Calculated properties

Formula, Case, Functional, Zero-point energy [eV]
gaseous CClI2⁺, "singlet, cation of: chlorodiiodomethyl radical", ωB97X-D3(BJ), 0.181